First-principles data

As2Sc3Se in Immm, orthorhombic; r²SCAN; 3d-projected electron count per Sc site in the occupied bands 1.8; occupied Sc 3d band centre relative to E_F -3.27 eV; 4s-projected electron count per As site in the occupied bands 1.6; occupied As 4s band centre relative to E_F -11.49 eV; 4p-projected electron count per As site in the occupied bands 4.1; occupied As 4p band centre relative to E_F -3.34 eV
Cm(CO3)F in P-62m, hexagonal; r²SCAN; volume 11.8 A^3/atom
intermetallic MgZrGaAl in Pmmm, orthorhombic; r²SCAN; magnitude of e²qQ/h at the Zr site 3.93 MHz; highest-frequency Zr NQR line 1.13 MHz; Ga-site V_zz 7.52 ×10²¹ V/m²; EFG asymmetry parameter η at the Ga site 0.71; magnitude of e²qQ/h at the Ga site 31.1 MHz; highest-frequency Ga NQR line 16.8 MHz
C6H8F5NS in P-1, triclinic; r²SCAN+rVV10; formation energy per atom -0.65 eV atom⁻¹
yttrium cobalt telluride Y5Co2Te in I4/mcm, tetragonal; r²SCAN; Bader partial charge averaged over Y sites 1.25 e; Bader partial charge averaged over Co sites -2.24 e; Bader partial charge averaged over Te sites -1.77 e
H2O3Se in P212121, orthorhombic; r²SCAN + SOC; spin splitting of the valence band 1 meV; spin-orbit-induced spin splitting in the conduction band 17 meV; k-linear conduction-band spin-splitting coefficient 0.19 eV Å
Sr2La2CoFeO8 in Pm; r²SCAN+U shifted to the HSE06 gap; refractive index in the long-wavelength limit 2.36; high-frequency dielectric constant ε_∞ 5.56; refractive index at 589 nm 2.47; birefringence Δn at long wavelengths 0.376; birefringence Δn at 589 nm 0.493; E_onset (direct absorption, α = 1/μm) 1.74 eV
rubidium cobalt fluoride RbCoF4 in P-1, triclinic; r²SCAN+U; elastic constant C24 -4.4 GPa; elastic constant C25 0.5 GPa; elastic constant C26 -4.8 GPa; elastic constant C34 -2.0 GPa; elastic constant C35 4.4 GPa; elastic constant C36 -3.9 GPa
CaO12P3TiW in Cc, monoclinic; r²SCAN+U; 3d-projected electron count per Ti site in the occupied bands 2.1; occupied Ti 3d band center relative to the valence band maximum -3.49 eV; 5d-projected electron count per W site in the occupied bands 3.5; occupied W 5d band center relative to the valence band maximum -5.06 eV; 3p-projected electron count per P site in the occupied bands 1.0; occupied P 3p band center relative to the valence band maximum -7.75 eV
CaSbS2I in C2/m; r²SCAN+rVV10; electron mass parallel to the b-axis 0.19 m_e; m_e* at 20° from the ab-plane normal 1.1 m_e; conduction-band effective mass at 15° from [10−1] 4.5 m_e
intermetallic La4IrAg2 in C2/m, monoclinic, 193Ir Mössbauer parameters; r²SCAN; isomer shift (IS) at the Ir site relative to Ir metal 3.67 mm/s
strontium rhodium iridium oxide Sr2RhIrO8 in P-1, triclinic; r²SCAN; elastic constant C44 50.2 GPa; elastic constant C55 34.4 GPa; elastic constant C66 45.9 GPa; elastic constant C14 4.6 GPa; elastic constant C15 -0.6 GPa; elastic constant C16 17.4 GPa